DFT results

At the GGA-PBE level, CuIn4 (I4/mmm) (+3% uniaxial strain along [001]) shows a calculated band gap of 0.00 eV. According to GGA-PBEsol, In4SeS3 (Pm) has a volume of 23.7 Å³ per atom.